RPBE//r2SCAN+rVV10 predicts that the etch reaction Ir(s) + HCOOH(g) → Ir(HCOO)(g) + 0.5 H2(g) of bulk Ir [Fm-3m] (remark: only r2SCAN+rVV10 has a lab check's verdict; another spin state is close in energy) has an overall ΔE per removed atom of 6.01 eV. rev-vdW-DF2//r2SCAN+rVV10 predicts that the etch reaction MgCl2(s) + CF3COOH(g) → MgCl(CF3COO)(g) + HCl(g) of bulk MgCl2 [R-3m] (remark: only r2SCAN+rVV10 has a lab check's verdict) has an overall ΔE per removed atom of 2.19 eV. RPBE//r2SCAN+rVV10 gives the reaction Mo* + 3 Hacac(g) → Mo(acac)3(g) + 1.5 H2(g) at the added Mo atom (originally bonded to 4 Mo) on Mo(110) with an adatom (1.75 nm^2 surface supercell) (remark: not checked against measurements) an overall ΔE per removed atom of -0.82 eV. ωB97M-V//r2SCAN+rVV10 gives the reaction In* + 3 F* + Si(CH3)3(OCH3)(g) → In vacancy + InF2(OCH3)(g) + SiF(CH3)3(g) at a top In atom (originally bonded to 3 O and 3 F) on F-terminated bixbyite In2O3(111) (3.4 F nm⁻²) (1.78 nm^2 surface supercell) (remark: r2SCAN+rVV10 missed its lab check on which materials etch) an overall ΔE per removed atom of 6.47 eV. HSE06-D3(BJ)//r2SCAN+rVV10 predicts that the reaction Al* + 3 F* + 2 CH4(g) → Al vacancy + AlF(CH3)2(g) + 2 HF(g) at a top Al atom (originally bonded to 3 O and 3 F) on fluorinated α-Al2O3(0001), with 15.3 F per nm² (1.37 nm² cell) (remark: r2SCAN+rVV10 missed its lab check on which materials etch) has an overall ΔE per removed atom of 8.14 eV. ωB97M-V//r2SCAN+rVV10 gives the reaction Al* + 3 F* + CH3SH(g) → Al vacancy + AlF2(SCH3)(g) + HF(g) at a top Al atom (originally bonded to 5 F) on α-AlF3(01-12), five-coordinated site (1.92 nm^2 surface supercell) (remark: r2SCAN+rVV10 missed its lab check on which materials etch) an overall ΔE per removed atom of 6.19 eV. ωB97M-V//r2SCAN+rVV10 gives the reaction Ga* + 3 F* + SiH4(g) → Ga vacancy + GaHF2(g) + SiH3F(g) at a top Ga atom (originally bonded to 3 F and 2 O) on fluorinated β-Ga2O3(010), with 11.6 F per nm² (1.37 nm² cell) (remark: r2SCAN+rVV10 missed its lab check on which materials etch; the surface is metastable, as it has a lower form) an overall ΔE per removed atom of 4.02 eV. rev-vdW-DF2//r2SCAN+rVV10 predicts that the reaction Hf* + 4 F* + HI(g) → Hf vacancy + HfF3I(g) + HF(g) at a top Hf atom (originally bonded to already come out onto the surface, 6.3 Å from its site, and has 6 F) on fluorinated (-111)-oriented slab of monoclinic HfO2 with 18.3 × 10¹⁴ fluorine atoms per cm² (1.31 nm² cell of a rebuilt version of the surface) (remark: r2SCAN+rVV10 missed its lab check on which materials etch; the surface has many rebuilt forms, and lower ones may exist; the surface is metastable, as it has a lower form) has an overall ΔE per removed atom of 2.61 eV.